Simulation summary

ordered Sn0.5Si0.5O2 (space group Cc), uniaxial strain ε = -0.5% along [100] by DFT-PBE -> effective mass of electrons 0.75 m_0
MgSiN2 (space group R3m), +1.5% biaxial strain in the (0001) plane by AM05 -> effective mass of electrons 0.25 m_0
ZrSi3C4 (space group P3m1) by r2SCAN+rVV10 -> effective mass of electrons 1.18 m_0
orthorhombic tridymite (SiO2) (space group C222_1), uniaxial strain ε = +3% along [010] by revPBE -> effective mass of electrons 0.56 m_0 [expt.: SiO2 (amorphous): electron mass = 0.5 m_e (film, tunnelling effective mass, thermally grown thin oxide, Fowler-Nordheim tunnelling)]
GeSi2 (space group Cm), +1.5% uniaxial strain along [001], other dimensions held by DFT-PBE (remark: doubtful) -> effective mass of electrons 0.30 m_0
Al2InGaO6 (space group P-3m1), on the lattice of Sc2InGaO6 by DFT-PBEsol -> effective mass of electrons 0.21 m_0
GaAlO3 (space group R32) by DFT (LDA) -> effective mass of electrons 0.33 m_0
alpha-CsPbBr3, uniaxial strain ε = +1.2% along [110] by DFT-PBE -> effective mass of electrons 0.23 m_0
K2SnGeO4 (space group C2) by DFT-PBEsol -> effective mass of electrons 1.20 m_0
ordered Cd0.2Mg0.8O (space group I-4m2), +1.6% equibiaxial strain in (001) by DFT-r2SCAN -> effective mass of electrons 0.40 m_0
MgHgZnTe3 (space group Imm2), -2% uniaxial strain along [010] by PBEsol+U -> effective mass of electrons 0.07 m_0
ordered W0.75Mo0.25Se2 (space group Pmm2), under 1.5 GPa by GLLB-SC (remark: doubtful) -> effective mass of electrons 0.69 m_0
YAlN2 (space group P3m1) by DFT-PBEsol -> effective mass of electrons 0.31 m_0
wurtzite CdS (space group P63mc), on the lattice of HgS by DFT (LDA) -> effective mass of electrons 0.10 m_0 [expt.: unstrained CdS (hexagonal, P63mc): electron mass = 0.21 m_e]
CsH2PO3Te (space group Cm) by DFT-PBEsol -> effective mass of electrons 0.67 m_0
KNaNiF4 (space group Fmm2), under 7.5 GPa by DFT-r2SCAN -> effective mass of electrons 5.03 m_0